* GdNa3O3 in Pm-3m, #221: hybrid DFT (HSE06) calculated band gap 2.66 eV